DFT results

[PBEsol+U] Ca2Ag2Al [Immm]: electronic density of states near the Fermi level (within about 0.2 eV) = 0.468 states/eV per atom